rutile germania, In<sub>Ge</sub>
functional: r2SCAN with HSE06 band edges + a polaron self-interaction correction
remark: such peaks were too low in GaN; this method missed its lab check on levels
luminescence peak if a centre of charge 0 captures an electron radiatively: 2.04 eV

4H-silicon carbide, P<sub>Si</sub>, polytype 4H, cubic (k) Si site, charge state +1, N<sub>def</sub> = 1E20 cm^-3, direction-averaged, carrier scattering of phonons omitted
functional: HSE06 (partly with r2SCAN force constants) + T-matrix and Boltzmann transport
remark: the same calculation in r2SCAN missed its lab check on dopants that give free carriers
κ<sub>L</sub> (300 K, defect mass perturbation only): 466 W/m·K

methyl-terminated amorphous SiO<sub>2</sub> with residual OH (2.8 Si-CH<sub>3</sub> and 1.4 OH per nm²), a model of SiOCH, reaction O-H* + GeCl4 → O-GeCl3* + HCl, 1.45 nm² supercell, gas pressure 10 Pa
functional: transition-state theory on HSE06-D3(BJ)//r2SCAN+rVV10
remark: r2SCAN+rVV10 missed its lab check on sticking probabilities; one patch of a glass that a learned potential made; the slab may have a lower form
Arrhenius activation energy referenced to the adsorbed state at 250 °C: 1.04 eV
log10(k/s⁻¹) from the adsorbed state at 250 °C: 1.3
log10 of the rate constant of the reverse reaction in s⁻¹ at 250 °C: 2.6
log10 of the fraction of impinging molecules that react at 250 °C: -9.8

Si<sub>40</sub>O<sub>70</sub> model of amorphous SiOₓ with x = 1.75, reaction Si-O + NH3 → Si-NH2 + H-O of one molecule with one Si-O bond, one scissile bond of 1.63 Å selected for a low-lying transition state, with 4 O around the target Si and 2 Si around the leaving O, whose other bond is at 140° to it
functional: rev-vdW-DF2 on r2SCAN+rVV10 geometries
remark: the same calculation in r2SCAN+rVV10 missed its lab check on reaction energies; the glass is a bond-switching model
E(product) − E(empty glass) − E(free molecule): 0.02 eV

the reaction Sc(N(CH3)2)3* → Sc(N(CH3)2)2* + N(CH3)2* on Al/Sc-terminated Al3Sc(111)
functional: rev-vdW-DF2
remark: this method missed its lab check
barrier height from the adsorbed reactant to the transition state: 0.74 eV
apparent activation barrier, referenced to the gas-phase reactant: -2.01 eV

gaseous Sb(SiH3)3, name: tris(silyl)antimony
functional: r2SCAN-D4//ωB97X-D3(BJ)
remark: not checked against measurements
IE_v: 8.83 eV
adiabatic ionization energy: 7.82 eV
EA_ad: 0.43 eV
anion vertical detachment energy: 1.56 eV

bare Si(100), with buckled dimers (p(2×2)), F atom (bonded to Si of the surface; one of 3 alike) of reacted SF6 (split into F3S (on Si) and 3 × F (on Si)), coverage 0.85 per nm²
functional: r2SCAN+rVV10
remark: other products may be lower
adsorbate–substrate bond distance d(F–Si): 1.60 angstrom
perpendicular height above the outermost heavy atom of the adsorbate-free substrate: 1.2 angstrom

the aqueous cleavage of the Si-Si bond of SiH(SiH3)2-SiH3 (a cluster model of silicon) by HF, 3 further explicit waters, etchant at 1 mol/L, direct path with no adduct
functional: r2SCAN-D4/SMD//B3LYP-D4
remark: this method missed its lab check
relative Gibbs energy of the pre-reactive complex (25 °C, separated reactants as zero): 31.5 kJ mol⁻¹
Gibbs energy of activation Δ‡G at 25 °C referenced to the separated reactants (Si–F bond making, Si–Si bond breaking, 3 hydrogen transfers): 120.8 kJ mol⁻¹
relative free energy of the product complex (PC) at 25 °C, with the sum of the isolated reactants set to zero: -19.2 kJ mol⁻¹